{"compound": "MgZn3Se2Te2", "space_group": "No. 38", "method": "DFT-r2SCAN", "heat of formation [eV/atom]": -0.8}
{"compound": "Sr2AuO2Br", "space_group": "No. 166", "method": "r²SCAN+D3(BJ)-ATM", "heat of formation [eV/atom]": -2.3}
{"compound": "Mg2Si2P3Sb", "space_group": "No. 5", "method": "DFT-r2SCAN", "remark": "without LO-TO splitting", "highest optical phonon frequency at Γ [cm^-1]": 468}
{"compound": "LaZrSbO6", "space_group": "No. 149", "method": "DFT-PBEsol", "remark": "without LO-TO splitting", "highest optical phonon frequency at Γ [cm^-1]": 635}
{"compound": "Nb2CP2", "space_group": "No. 12", "method": "r²SCAN+D3(BJ)", "remark": "without LO-TO splitting", "highest optical phonon frequency at Γ [cm^-1]": 631}
{"compound": "NaGaSiO4", "space_group": "No. 82", "method": "PET-OMAD-S (machine-learned potential)", "volume [A^3/atom]": 14}
{"compound": "CdLuNO", "space_group": "No. 51", "method": "DFT-PBEsol", "remark": "doubtful: two programs disagree under PBEsol", "average electronic part of the relative permittivity": 6.321, "long-wavelength refractive index n∞ averaged over polarisation directions": 2.514}
{"compound": "Sc2Au2ZnCu", "space_group": "No. 139", "method": "DFT-r2SCAN", "remark": "without LO-TO splitting", "highest optical phonon frequency at Γ [cm^-1]": 260}
{"compound": "Hf3Zr", "space_group": "No. 65", "method": "LDA (VWN)", "density of electronic states g(E) within roughly 0.2 eV on either side of the Fermi level [states/eV per atom]": 1.538, "mean Fermi speed [10⁵ m/s]": 4.247}
{"compound": "Ti6In2O", "space_group": "P4/mmm", "method": "DFT-HSE06", "density of electronic states g(E) within roughly 0.2 eV on either side of the Fermi level [states/eV per atom]": 0.749}
{"compound": "TiRhAg2", "space_group": "No. 139", "method": "DFT (LDA)", "volume [A^3/atom]": 15}
{"compound": "Ta5Zn", "space_group": "No. 189", "method": "rVV10", "remark": "doubtful: it includes the strain energy of another functional's geometry", "heat of formation [eV/atom]": 0.3}
{"compound": "BeAg2TiSe4", "space_group": "No. 82", "method": "DFT-HSE06", "heat of formation [eV/atom]": -0.7}
{"compound": "WPtCu", "space_group": "P4/nmm", "system": "+2% biaxial strain in the (110) plane", "method": "r²SCAN+D3(BJ)+SOC", "density of electronic states g(E) within roughly 0.2 eV on either side of the Fermi level [states/eV per atom]": 0.431, "total energy per atom referenced to zero strain [meV per atom]": 8.384, "average of the two in-plane principal stresses (tension taken as positive) [GPa]": 4.584}
{"compound": "AuAlS2", "space_group": "No. 15", "system": "+1.5% biaxial strain in the (001) plane, other dimensions held", "method": "DD-r²SCANH", "calculated band-gap energy [eV]": 1.9}
{"compound": "V3Zn6Al2Ga", "space_group": "No. 12", "system": "at 8 GPa", "method": "DFT-r2SCAN", "maximum distance from Ga to its first-shell neighbors [Å]": 2.664, "volume change [%]": -5.198}